Simulation summary

With binary-encounter-Bethe (BEB) theory on Hartree-Fock orbitals with an ωB97M-V threshold, we obtain for gaseous MnCp(CO)(N2) (name: carbonyl(cyclopentadienyl)(dinitrogen)manganese) (remark: not checked against measurements; a ground state's spin is unsure) a peak total electron-impact ionization cross section of 18.4 Å² and an electron energy at the peak of the ionization cross section of 86 eV.
With ωB97M-V//r2SCAN+rVV10, we obtain for the etch step CH2F2(g) → CH2F (on 1 S) + F (on 1 Zn) (CH2F2 breaking its C-F bond) on bare ZnS(110) of the F4̄3m zinc-blende polymorph (lateral cell area of 1.22 nm²) (remark: not checked against measurements) an activation barrier (from the adsorbed state) of 1.56 eV, a transition-state energy (relative to the separated reactants) of 1.15 eV, a reverse barrier of 1.02 eV and an overall barrier (largest rise from any state to a later one) of 1.56 eV.
With PBEsol on HSE06 geometries, we obtain for the Al_Si–Hf_Si center in α-quartz silica (space group P3221) (charge 0, spin 1/2, about C1 symmetry, nucleus: O with 2 Si at 1.61 to 1.62 Å, 4.75 Å from the atom with the most spin) (remark: HSE06, which gave the structure, may spread the hole too far) an isotropic ¹⁷O hyperfine coupling a of -0.17 MHz, an axial ¹⁷O hyperfine coupling b (A∥ = a + 2b) of -8.02 MHz, a quadrupole coupling eQVzz/h of ¹⁷O of -4.60 MHz and a net spin on the atom (in its Voronoi cell) of 0.048 electrons.
With DD-PBE0 on HSE06 geometries, we obtain for the O_N–S_N center in aluminum nitride (charge +1, spin 1/2, about C1 symmetry, nucleus: Al with 4 N at 1.88 to 1.91 Å, 3.25 Å from the atom with the most spin) (remark: this charge is never the stable one; the isotropic part lacks core polarization) an isotropic ²⁷Al hyperfine coupling a of 29.0 MHz and an axial ²⁷Al hyperfine coupling b (A∥ = a + 2b) of 1.51 MHz.
Calculations on adsorbed SiH3Cl on iPr-dad-precovered (0.6 nm⁻²) Co/Si-terminated CoSi(100) (1.56 nm² cell, iPr-dad: 1,4-diisopropyl-1,4-diazabutadiene) with r2SCAN+rVV10//rev-vdW-DF2 (remark: the same calculation in rev-vdW-DF2 missed its lab check on clean surfaces; it may split as it lands; the slab's lower magnetic state isn't used) yield an adsorption energy (negative if bound) of -1.95 eV.
Calculations on an In atom (bonded to 5 O at 2.06 to 2.21 Å) in amorphous indium zinc oxide with an atomic In:Zn ratio of 2:1 (quenched structure 3, no defects) with r2SCAN meta-GGA (remark: such values missed their lab check, which had only other elements; a learned potential made the glass; the sign means little, as η is near 1) yield a quadrupole coupling C_Q of ¹¹⁵In of -104 MHz and a field-gradient asymmetry η of 1.
Calculations on the reactant complex of the gas-phase oxidative addition Ru(Me-amd)2(CO) + SiH2Cl2 → Ru(Me-amd)2(SiH2Cl)Cl(CO) (singlet; Me-amd: N,N'-dimethylacetamidinate) with ωB97X-D3(BJ) yield an entropy at 298 K and 1 bar relative to the separated reactants of -205.4 J/(mol K), a Ru-H distance (additional bond between the two reactants) of 1.61 Å, a Ru-H Mayer bond order (additional bond between the two reactants) of 0.59, a N-Si distance (additional bond between the two reactants) of 2.11 Å, a N-Si Mayer bond order (additional bond between the two reactants) of 0.44 and a total Hirshfeld charge on the first reactant's atoms of 0.29 e.
Calculations on the reaction C2H2* → CHC* + H* on Ru/Si-terminated CsCl-type RuSi(110) precovered with 14.4 Si per nm² (0.97 nm² cell) with harmonic transition-state theory on optB88-vdW//rev-vdW-DF2 (remark: the same calculation in rev-vdW-DF2 missed its lab check on clean surfaces' barriers; the barrier may be too high, as the path starts above the reactants' lowest state; the surface itself rearranges; the barrier may be too low, as DFT didn't follow the whole path) yield a log10 of the reaction probability per collision from the gas (300 °C) of -0.1.
Calculations on SiHCl3 adsorbed on the PF3-precovered Si-terminated Mo3Si(110) surface (3.7 PF3/nm²) (simulation cell of 1.35 nm² in the surface plane) with RPBE//rev-vdW-DF2 (remark: the same calculation in rev-vdW-DF2 missed its lab check on clean surfaces) yield an adsorption energy (negative if bound) of 0.54 eV.
Calculations on a vacancy of Al in zinc-blende AlAs (space group F-43m) (net spin 3 μB at charge 0 and 2 μB at charge -1) with r2SCAN meta-GGA (remark: the spin is unsure; such barriers missed their lab check, and real ones can be far lower) yield a Marcus capture barrier (electron capture at charge 0) of 1.40 eV and a Marcus capture barrier (hole capture at charge -1) of 0.16 eV.
With transition-state theory on RPBE//r2SCAN+rVV10, we obtain for the reaction SiCl3* → SiCl2* + Cl* (decomposition of an adsorbed fragment; the group's Cl moves to a surface Ge atom that is bonded to its site, and its Si atom bonds to a surface Ge atom that is bonded to its site) at neighbouring atoms of two dimers in one row (Ge-SiCl3 and Ge-Cl) on otherwise uncovered germanium (001) surface with 2×1 periodicity (2.56 nm² slab cell) (remark: r2SCAN+rVV10 missed its lab check on barriers; a state with two lone dangling bonds may have a lower, spin-polarized form) a log10 of the rate constant of crossing the barrier in s⁻¹ (300 °C) of 3.3, a log10 of the rate constant of crossing the barrier in s⁻¹ (400 °C) of 4.7 and a log10 of the rate constant of crossing the barrier in s⁻¹ (500 °C) of 5.7.
Calculations on a Si dangling bond (backed by three Si) near the interface of HfSiO4 on Si(001) (0.5 Å into the Si from interface 2, the lower (001) face of Si against HfSiO4, total charge 0, reaction: Si-F + H2O → Si-OH + HF) with RPBE (remark: one path at one site in one model; an end point may not be fully relaxed; not checked against measurements) yield a forward barrier of 0.45 eV, a reverse barrier of 0.56 eV and a reaction energy (final less initial state) of -0.11 eV.